Within LDA, cubic AgSnSb (F-43m, no. 216) (+0.75% uniaxial strain along [001]) is found to have a lowest optical phonon at the zone centre (negative if imaginary) of 70.53 cm⁻¹.
Within r2SCAN, rhombohedral MgCd3S2Se2 (R3m, no. 160) (+2% biaxial strain in the (0001) plane) is found to have a lowest optical phonon at the zone centre (negative if imaginary) of 39.76 cm⁻¹.
Within PBEsol, WPd2Ag (P4/mmm) is found to have an elastic constant C13 of 153.9 GPa, an elastic constant C33 of 257.1 GPa, an elastic constant C44 of 93.74 GPa, a Drude plasma energy (mean over directions) of 6.107 eV, a Drude plasma energy (in the basal plane) of 6.436 eV and a Drude plasma energy (along c) of 5.387 eV.
Within HSE06, orthorhombic Al2STe2 (Imm2, no. 44) is found to have a volume of 29.7 Å³ per atom.
Within r2SCAN, hexagonal PtCu2Sn2 (P-6m2, no. 187) is found to have a formation energy of -0.08 eV per atom.
Within OFR2, NiAs-type ScTe (P63/mmc) (-1% biaxial strain in the (11-20) plane) is found to have a density of states within about 0.2 eV of the Fermi level of 0.774 states/eV per atom, an energy relative to the unstrained cell of 1.946 meV/atom and a mean in-plane stress, positive in tension of -1.208 GPa.
Within HSE06, tetragonal PbGeO4 (I4_1md, no. 109) is found to have a calculated smallest direct gap of 1.432 eV.
Within revTPSS, orthorhombic Mn3Mo (Immm, no. 71) (remark: doubtful: it includes the strain energy of another functional's geometry) is found to have a formation energy of 0.30 eV per atom.
Within PBEsol, trigonal VTa3Nb2C6 (P3m1, no. 156) is found to have a formation energy of -0.62 eV per atom.
cubic W3Sn (Pm-3n, no. 223) was studied in PBEsol, where its lowest optical phonon at the zone centre (negative if imaginary) equals 81.20 cm⁻¹.
monoclinic BaPbCdO2Cl2 (Cm, no. 8) was studied in PBEsol, where its electron effective mass equals 0.88 electron masses.
Within PBEsol, TiGaAl2 (I4/mmm) is found to have a resistivity times mean free path, ρλ (mean over directions) of 14.18 10⁻¹⁶ Ω m², a resistivity times mean free path, ρλ (in the basal plane) of 13.58 10⁻¹⁶ Ω m², a resistivity times mean free path, ρλ (along c) of 15.56 10⁻¹⁶ Ω m², a Poisson's ratio (Hill average) of 0.190, a longitudinal speed of sound in a polycrystal of 7.072 km/s and a transverse speed of sound in a polycrystal of 4.375 km/s.
Within LDA, tetragonal Na2N3I (P4/mbm, no. 127) (remark: doubtful: it includes the strain energy of another functional's geometry) is found to have a formation energy of -0.80 eV per atom.
Within SG4, tetragonal SrNi2Ge2 (I4/mmm, no. 139) is found to have a calculated band gap of 0.00 eV. Measurements on SrNi2Ge2 (I4/mmm) find a band gap of 0 eV (ThCr2Si2 type, a metal, no gap).
Within WC, cubic AuNiIn (F-43m, no. 216) (on the lattice of AuAgIn) is found to have a magnetic moment of 0.00 μB per atom.
Within PBEsol, tetragonal Co4Ni6CuAg (I4/mmm, no. 139) is found to have a calculated band gap of 0.00 eV.
trigonal Sc2O2Se (P-3m1, no. 164) was studied in r2SCAN, where its formation energy equals -3.23 eV per atom.
Within PBEsol, tetragonal LiMgLaPd2 (I-4m2, no. 119) is found to have an elastic constant C33 of 107.5 GPa, an elastic constant C44 of 15.26 GPa, a Poisson's ratio (Hill average) of 0.366, a longitudinal speed of sound in a polycrystal of 3.844 km/s, a transverse speed of sound in a polycrystal of 1.769 km/s and an elastic Debye temperature of 219.2 K.
rhombohedral SrCaBiBr (R3m, no. 160) was studied in r2SCAN, where its formation energy equals -1.58 eV per atom.
Within SOGGA, monoclinic Rb2TaNbO6 (Cm, no. 8) (on the lattice of K2TaNbO6) is found to have a calculated smallest direct gap of 2.139 eV.
orthorhombic YRu2P2 (Fmmm, no. 69) was studied in PET-OMat-S (machine-learned potential), where its volume equals 15.7 Å³ per atom.
Within r2SCAN, tetragonal SnGeAs2 (I-42d, no. 122) (remark: doubtful: it relaxed to a cell whose proportions differ from the given one's by over 8%) is found to have a lowest optical phonon at the zone centre (negative if imaginary) of 51.09 cm⁻¹.
rhombohedral Os4Si3Ge (R3, no. 146) was studied in PET-OMAD-S (machine-learned potential) (remark: without LO-TO splitting), where its highest zone-center phonon equals 461 cm⁻¹.
orthorhombic BeMgCd2Te2Se2 (Cmm2, no. 35) was studied in PBEsol, where its bulk modulus equals 49 GPa.